formula	case	functional	remark	transition-state energy relative to the gas-phase reactant [eV]
CH₃OH* dissociation to CH₂OH* + H* on PF₃/Mo(110) with 3.6 PF₃ species/nm²	cell cross-section 1.12 nm^2	r2SCAN+rVV10//rev-vdW-DF2	the same calculation in rev-vdW-DF2 missed its lab check on clean surfaces' barriers; any barrier to entering the layer is left out	-0.47
reaction Ru(CH2CHCHCH2)(PhEt)* → Ru(CH2CHCHCH2)* + PhEt* on Ru(0001) precovered with 10.1 H per nm²	1.59 nm² cell, PhEt: ethylbenzene	r2SCAN+rVV10//rev-vdW-DF2	the same calculation in rev-vdW-DF2 missed its lab check on clean surfaces' barriers; the search may have missed a lower arrangement of the layer	-3.08